According to r2SCAN meta-GGA, the point defect Hf_Y in In3Te8Y3Zr (R-3m) (1 in every 6 substituted) (remark: doubtful) has a total spin magnetic moment of the cell of 0.037 Bohr magnetons and a maximum local spin moment of 0.023 Bohr magnetons.
At the DFT (PBEsol) level, the (110) face of AgCuLa2 (P4/mmm) (10.5 Å thick) (remark: doubtful) shows a D(E) averaged from about 0.2 eV below to about 0.2 eV above EF of 1.073 states/eV per atom.
According to r2SCAN meta-GGA, the point defect N_O (next to 1 Ga and 2 Ta) in gallium orthotantalate (Cmmm) (1 in every 16 substituted) has an energy of substitution of 4.87 eV.
At the DFT (PBEsol) level, CGe6Si (Cm) shows a heat of formation of 0.26 eV/atom.
At the DFT (PBEsol) level, the (010) face of Ag4Se4Si (Cm) (17.6 Å thick) shows an IP of 5.35 eV.
According to DFT-LDA, the point defect Ge_Al (next to 3 Ag, 5 Al and 5 Cu) in AgAl5Cu2 (Cm) (1 in every 15 substituted) has a D(E) averaged from about 0.4 eV below to about 0.4 eV above EF of 0.295 states/eV per atom.
At the PET-OMat-S (machine-learned potential) level, AgPdSc (I4mm) shows a Voigt–Reuss–Hill shear modulus of 31.49 GPa, a Hill-averaged Young's modulus of 85.36 GPa, a c11 of 117.8 GPa, a c12 of 100.2 GPa, a c13 of 76.61 GPa and a c33 of 143.2 GPa.
According to r2SCAN meta-GGA, Mn2Fe3Pd3Ni2 (P4mm) (remark: not the ground state) has a D(E) averaged from about 0.2 eV below to about 0.2 eV above EF of 0.658 states/eV per atom, a spin polarisation near the Fermi level of -61.05 % and a maximum local spin moment of 4.146 Bohr magnetons.
According to r2SCAN meta-GGA, Mg substituting for Ca (14-fold site) in Ca9Sn3O2 (P-3m1) (1 in 18) has an a of 6.874 Å, a c lattice constant of 8.413 Å, an average nearest-neighbor distance at the 2-coordinate dopant site of 2.283 Å and a change in average atomic volume of -1.452 %.
At the M08-HX level, the point defect Ta_V in NiO4V (Imma) (1 in every 6 substituted) shows a calculated widest gap in the density of states around EF of 5.291 eV, a calculated gap between the highest occupied and lowest unoccupied levels of 5.291 eV, a total spin magnetic moment of the cell of 6 Bohr magnetons and a maximum local spin moment of 0.943 Bohr magnetons.
According to HSE06 hybrid DFT, the point defect Ag_Ti (site 2 of 3) in Al2C2Ti3W (P3m1) (1 in every 12 substituted) has a D(E) averaged from about 0.4 eV below to about 0.4 eV above EF of 0.311 states/eV per atom.
According to DFT (PBEsol), the (001) face of AuFePd3 (C2/c) (4.5 Å thick) has an electron work function of 5.18 eV.
According to DFT (PBEsol), the point defect As_In (6-fold site) in In3Pd2 (P-3m1) (1 in every 18 substituted) has a D(E) averaged from about 0.4 eV below to about 0.4 eV above EF of 0.316 states/eV per atom.
At the r2SCAN+rVV10 level, CaSn2P2 (R-3m) shows a D(E) averaged from about 0.4 eV below to about 0.4 eV above EF of 0.118 states/eV per atom.
According to DFT (PBEsol), Ag3Au5Sn (Imm2) has a heat of formation of -0.07 eV/atom.
According to HSE06 hybrid DFT, CsHgKTe (P4_222) has a heat of formation of -0.84 eV/atom.
According to rev-vdW-DF2, Pt8SeTe7 (R3m) has a heat of formation of -0.31 eV/atom.
At the r2SCAN+D3(BJ)-ATM level, Mg substituting for Zn (next to 2 Pd and 10 Zn) in PdZn8 (I4/mmm) (1 in 24) shows an energy of substitution of -0.13 eV.
At the DFT (PBEsol) level, the point defect Au_Pd in Heusler InPd2Sc (1 in every 16 substituted) shows an energy of substitution of 0.42 eV.
According to SG4, the (110) surface of Hf2TaAu (P4/mmm) (4.7 Å film) (remark: doubtful: it includes the strain energy of another functional's geometry) has a surface energy per unit area of 2.04 J/m2.
According to r2SCAN meta-GGA, As2CoLa (P4/nmm) has an a of 4.017 Å and a c lattice constant of 10.09 Å.
At the r2SCAN meta-GGA level, a (010) slab of Cu5Sb (thickness of about 8 Å, with substitution of the outermost Sb by Bi) (remark: doubtful) shows a D(E) averaged from about 0.2 eV below to about 0.2 eV above EF of 0.222 states/eV per atom.
At the HISS level, the (010) face of GaLa3O (C2/m) (8.7 Å thick) shows a calculated electronic band gap of 0.00 eV.
According to PET-OMat-S (machine-learned potential), CaSr3Zn2 (P4/mmm) has an average volume per atom of 36.0 Å³ per atom.